## single Ru-for-Ta substitution 3.3 Å under the terminating Si plane of TaSi2(10-12)
BEEF-vdW on rescaled rev-vdW-DF2 geometries results
remark: the same calculation in rev-vdW-DF2 missed its lab check on pure metals
reaction energy ΔE for host + Ru(s) → Ru-substituted host + Ta(s): 0.39 eV
segregation energy E_seg with respect to the same type of site at a depth of 4.2 Å (negative if this site is favoured): -0.26 eV

## substitutional Bi on the S site in freestanding 2H-WS2 monolayer
rev-vdW-DF2 results
remark: not checked against measurements
neutral formation energy referenced to solid Bi and α-S: 2.91 eV

## short-circuited Mo(110)/Hf0.5Zr0.5O2(001)/Mo(110) capacitor with a polar Pca2_1 film, 6 cation planes thick, ordered alloy, bcc Mo strained to fit the film, abrupt single-domain model, polarization counted from cubic fluorite
HSE06 band edges on the r2SCAN+rVV10 line-up results
remark: this method missed its lab check; the film is so thin that its interfaces distort its middle
Φ_n (P pointing away from the interface): 1.98 eV
electron injection barrier at the electrode to which the polarization points: 1.83 eV
Schottky barrier for holes Φ_Bp (P away from the contact): 3.80 eV
p-type Schottky barrier with polarisation pointing towards the interface: 3.96 eV

## HfCp(NMe2)3 adsorbed on β-Si3N4(0001) with 6.0 OH and 6.0 NH per nm², coverage 0.67 per nm², reacted: HfC11H24N3 (with H from the surface, on O)
r2SCAN+rVV10 results
remark: not checked against measurements; the surface is metastable, as it has a lower form; other products may be lower
reactive adsorption energy relative to the gas-phase molecule (negative = exothermic): -1.45 eV